(211)-oriented TiTaOs2 surface (Fm-3m, cubic) by r2SCAN+rVV10 → vacuum work function 4.19 eV
MgPtBi (F-43m) by r2SCANh → average volume per atom 22.3 A^3/atom
(31-2)-oriented Hf5C4O surface (C2/m, monoclinic) by r2SCAN meta-GGA → vacuum work function 3.00 eV
(210)-oriented Na3Pd surface (Fm-3m, cubic) by r2SCAN meta-GGA → γ_surf 0.32 J/m2
As3O2S3 (I4/mmm) by r2SCAN+rVV10 → magnetic moment 0.00 Bohr magnetons per atom
NaNbO2 (P6_3/mmc, hexagonal) by the study of doping limits (r2SCAN, against HSE06's band edges) → depth of the n-type pinning level below the bottom of the conduction band 0.79 eV, p-type Fermi-level pinning energy above the valence-band maximum -1.51 eV
(20-25)-oriented Mg2Ni3P surface (R-3m, rhombohedral), non-spin-polarized by r2SCAN meta-GGA → vacuum work function 3.88 eV
(11-20)-oriented Fe2Al surface (P-3m1, trigonal), slab: large by r2SCAN meta-GGA → Ead of H using r²SCAN -0.85 eV, ΔE_CH3* (r2SCAN) 0.21 eV, E_ads(H) − E_ads(CH3) (r²SCAN) -1.06 eV
brizziite (sodium metaantimonate) by r2SCAN meta-GGA → formation energy per atom -1.79 eV per atom
(10-12)-oriented SmCuPb surface (P6_3mc, hexagonal) by r2SCAN meta-GGA → γ_surf 1.06 J/m2
rocksalt cobaltous oxide by r2SCAN meta-GGA → incompressibility 199 GPa [lab value: bulk modulus = 191 GPa (halite, static compression)]
(102)-oriented EuCu4P3 surface (P4/mmm, tetragonal) by r2SCAN meta-GGA → r2SCAN molecular adsorption energy of NH3 -0.83 eV
Ta5Sb4 (I4/m) by r2SCAN+rVV10 → elongation of the equilibrium crystal shape 1.68, Wulff shape flatness 1, percentage of total facet area from the dominant form in the equilibrium morphology 60 %, weighted surface energy of the Wulff shape 1.264 J/m2, formation energy at a particle size of 5 nm 0.004 eV per atom, equilibrium crystal shape (ECS) sphericity Ψ 0.87
NiIn8As7S32 (C2) by HSE06 hybrid DFT → theoretical band gap 1.01 eV
UWSi (Pnma, orthorhombic) by r2SCAN meta-GGA → magnetic moment 0.54 Bohr magnetons per atom
dicobalt germanide (Pnma, orthorhombic), non-spin-polarized by r2SCAN meta-GGA → density ρ 9.49 g/cm^3, atomization energy per atom 4.37 eV per atom, Fermi-level density of states 1.116 per eV per atom [lab value: Co2Ge (hexagonal, P63/mmc): density = 8.91 g/cm³]